Calculated properties

## intermetallic Ag₇Ga₃ in C2/m
HSE06 results
formation energy from the elements: -0.01 eV/atom

## intermetallic NbIrPb in F4̄3m
r2SCAN results
formation energy from the elements: -0.29 eV/atom

## HfAg in P4/nmm
SevenNet-l3i5 (machine-learned potential) results
formation energy from the elements: -0.12 eV/atom

## intermetallic Pd₂Pb₃ in P6₃/mmc
MS0 results
formation energy from the elements: -0.27 eV/atom

## Ge₃Mo₄SiZr₄ in Pm
AM05 results
remark: doubtful: it includes the strain energy of another functional's geometry
formation energy from the elements: -0.68 eV/atom

## Ge₁₂Si₃Sn in Pm
PET-OMat-S (machine-learned potential) results
formation energy from the elements: 0.04 eV/atom

## intermetallic SrPtSn in P2₁3
MACE-MPA-0 (machine-learned potential) results
formation energy from the elements: -0.79 eV/atom

## intermetallic PdNi₂Co₂In in P3m1
SevenNet-l3i5 (machine-learned potential) results
formation energy from the elements: 0.08 eV/atom

## intermetallic Ta₃PdPt₂ in P4/mmm
HSE06 results
formation energy from the elements: -0.62 eV/atom

## intermetallic MnNi₂Mg₃ in P4/mmm
PBEsol results
remark: not the ground state
formation energy from the elements: 0.09 eV/atom

## Hf₄TiN₄ (hafnium titanium nitride) in I4/m
MACE-MPA-0 (machine-learned potential) results
formation energy from the elements: -1.65 eV/atom

## BrH₃Pb in Cmc2₁
LDA results
formation energy from the elements: 0.04 eV/atom

## CsCdInCl₆ (cesium cadmium indium chloride) in P312
optPBE-vdW results
formation energy from the elements: -1.53 eV/atom

## intermetallic Rh₂AgCu₃ in P4/mmm
PET-OMat-S (machine-learned potential) results
formation energy from the elements: 0.11 eV/atom

## intermetallic Ta₂Fe₃Co in P6₃/mmc
MACE-MPA-0 (machine-learned potential) results
formation energy from the elements: -0.21 eV/atom

## LaCoPdSb₂ (lanthanum cobalt palladium antimonide) in P4/nmm
SevenNet-0 (machine-learned potential) results
formation energy from the elements: -0.75 eV/atom